transition-state theory on optB88-vdW//r2SCAN+rVV10 predicts that bis(ethylcyclopentadienyl)ruthenium adsorbed on a full inhibitor layer of hexamethyldisilazane (bound by SiMe3(NHSiMe3) + H* → SiC3H9* + SiC3H11N; 0.7 per nm²) on methylated amorphous SiO2 (a model of SiOCH), with 2.8 Si-CH3 and 1.4 OH per nm² (1.45 nm² cell, gas at 10 Pa) (remark: not checked against measurements; one patch of a glass that a learned potential made; the slab may have a lower form; with estimated vibrations) has a log10 θ_eq of the intact molecule at 250 °C, neglecting reactions of -5.9.